DFT results

| compound | symmetry | system | method | remark | result |
|---|---|---|---|---|---|
| alpha-aluminium oxide | R-3c, No. 167 | Cl_O–H_i center, charge 0, C1 symmetry, local vibrational mode: the 3rd highest of 3, a bend or wag of H across its bonds to Al and Al | r2SCAN meta-GGA | - | isotope shift of the harmonic wavenumber (D in place of the defect's H) -349.2 cm-1; harmonic H/D wavenumber ratio (D in place of the defect's H) 1.358 |
| beta-trisilicon tetranitride | - | B_Si–C_N center, charge +2, C1 symmetry, local vibrational mode: the 3rd highest of 3 | r2SCAN meta-GGA | may lie within the host's longitudinal optical band | isotope shift of the harmonic wavenumber (¹⁰B in place of ¹¹B at the defect's B) 14.9 cm-1 |
| elemental silicon-I | - | C_Si–In_Si center, charge -1, C3v symmetry, local vibrational mode: the highest of 2, 2-fold degenerate | r2SCAN meta-GGA | - | isotope shift of the harmonic wavenumber (¹³C in place of ¹²C at the defect's C) -21.1 cm-1 |
| m-hafnium dioxide | - | C_O–Ca_Hf center, charge +2, at a 3-fold site of O, C1 symmetry, local vibrational mode: the highest of 2, mainly a stretch of O-C | r2SCAN meta-GGA | its lab check passed, but had no case like this | isotope shift of the harmonic wavenumber (¹³C in place of ¹²C at the defect's C) -31.1 cm-1; isotope shift of the harmonic wavenumber (¹⁸O in place of ¹⁶O at an O 1.29 Å from the defect's C) -26.5 cm-1 |
| hexagonal gallium(III) nitride | - | Ca_Ga–H_i center, charge 0, Cs symmetry, local vibrational mode: the 4th highest of 4, mostly of atoms other than the defect's H, in a phonon gap | r2SCAN meta-GGA | its lab check passed, but had no case like this | isotope shift of the harmonic wavenumber (D in place of the defect's H) -11.1 cm-1; harmonic H/D wavenumber ratio (D in place of the defect's H) 1.022; isotope shift of the harmonic wavenumber (¹⁵N in place of ¹⁴N at an N 1.02 Å from the defect's H) -11.6 cm-1 |
| beta-gallia | C2/m, No. 12 | V_O–H_i center, charge +1, at a 3-fold site of O, Cs symmetry, local vibrational mode: the only one, mainly a stretch of Ga-H | r2SCAN meta-GGA | the H fills the vacancy | isotope shift of the harmonic wavenumber (D in place of the defect's H) -472.8 cm-1; harmonic H/D wavenumber ratio (D in place of the defect's H) 1.403 |
| ordered Hf0.5Zr0.5O2 | Pc, No. 7 | Si_Hf–V_Zr center, polar orthorhombic phase, Hf and Zr in alternate (001) planes, charge -4, C1 symmetry, local vibrational mode: the 3rd highest of 4, mostly of atoms other than the defect's Si | r2SCAN meta-GGA | its lab check passed, but had no case like this | isotope shift of the harmonic wavenumber (³⁰Si in place of ²⁸Si at the defect's Si) -1.6 cm-1 |
| α-germanium | - | Si_Ge–H_i center, at the measured lattice, charge +1, C3v symmetry, local vibrational mode: the highest of 4, an asymmetric Si-H-Ge stretch | r2SCAN meta-GGA | rough, as the stretch pulls hard on its neighbours | isotope shift of the harmonic wavenumber (D in place of the defect's H) -566.9 cm-1; harmonic H/D wavenumber ratio (D in place of the defect's H) 1.406 |